Simulation summary

open-framework Si (Si24) [Cmcm], -1% biaxial strain in the (010) plane by LDA → E(ε) − E(0) 2.353 meV/atom, avg. in-plane stress (+ = tension) -1.799 GPa
NbVFe [Imma], +1.2% biaxial strain in the (010) plane by HSE → minimum optical phonon frequency ω<sub>min</sub> at the Γ point (imaginary modes negative) 72.02 1/cm
Ti<sub>4</sub>Nb<sub>4</sub>SeS<sub>3</sub> [I4mm] by r2SCAN+D3(BJ) → ρ 6.025 g/cm^3, ⟨d<sub>NN</sub>⟩ 2.539 angstrom, a 4.688 angstrom, lattice constant c 18.52 angstrom, average distance between Se and its 5 nearest neighbours 2.610 angstrom, average distance between S and its 5 nearest neighbours 2.501 angstrom
ZnCdAl2I8 [P1] by SevenNet-l3i5+D3(BJ) (machine-learned potential) → average volume per atom 37.0 Å³ per atom